1. amorphous organosilica (SiCOH) with a quarter of its siloxane linkages replaced by Si-CH2-Si (represented by Si32C16O48H32), reaction Si-O + H2S → Si-SH + H-O of one molecule with one Si-O bond, site-averaged over 3 representative bonds: r²SCAN+rVV10 (remark: barely checked against measurements; the glass is a bond-switching model; probably about 0.2 eV too low, to judge by coupled cluster on molecules; at some sites the attacked bond doesn't fully break) transition-state energy (relative to the free gas and the empty glass) 2.24 eV, activation barrier (from the molecule's lowest state beside the bond) 2.47 eV
2. amorphous MgAl2O4, reaction Mg-O + HF → Mg-F + H-O of one molecule with one Mg-O bond, lowest found in a search over such bonds: rev-vdW-DF2 on r²SCAN+rVV10 geometries (remark: barely checked against measurements; a learned potential made the glass; probably about 0.2 eV too low, to judge by coupled cluster on molecules; the search is unsure in glasses with a metal; the molecule may have easier ways to react; the attacked bond doesn't fully break) transition-state energy (relative to the free gas and the empty glass) -0.36 eV